Simulation summary

With PBE0-D3(BJ), we obtain for gaseous [BiF3]2 a shortest Bi-F distance (centre to ligand) of 1.992 Å, a longest Bi-F distance (centre to ligand) of 2.489 Å, an intrinsic atomic orbital charge on the central Bi of 1.81 e, a Bader charge on the central Bi of 2.13 e and a distance between the two central atoms of 3.606 Å.